Within r2SCAN molecular dynamics, one impact of a neutral 25 eV He atom on bare (100) face of W (incident along the normal, on a line that passes 1.46 Å from W at the top and 1.59 Å from W at the top, slab at 0 K, at the moment of the greatest force on the projectile) (remark: one trajectory, not a mean) is found to have a net force on the projectile of 69.8 eV/Å, an internuclear distance between the projectile and the closest W atom of 1.07 Å, a height of the topmost host atom minus that of the projectile of 3.88 Å and an E<sub>kin</sub> of the projectile of 0.75 eV.